DFT results

compound; symmetry; theory; remark; ΔH_f [eV atom⁻¹]
Sb6S4Te5; C2/m; r²SCAN; doubtful: it includes the strain energy of another functional's geometry; -0.13
HfV2O6; C2/m; AM05; doubtful: it includes the strain energy of another functional's geometry; -2.72
V4MoMn5; P4/mmm; PET-OMat-S (machine-learned potential); -; -0.23
SnGe3Se3Te; Cm; rSCAN; doubtful: it includes the strain energy of another functional's geometry; -0.19